First-principles data

| Compound | Case | Theory | Closest Al···W contact, Al of the molecule to W of the surface [Å] | Height of the precursor's Al relative to the undisturbed layer's topmost non-H atom [Å] | Adsorbate net charge from Bader analysis [e] |
|---|---|---|---|---|---|
| clean W(110) | triisobutylaluminium adsorbed on a full inhibitor layer of aniline (bound by aniline → C6H6N* + ½ H2; 2.7 per nm²), less one molecule per cell,, 1.48 nm² supercell | r²SCAN+rVV10 | 3.02 | 0.2 | -0.20 |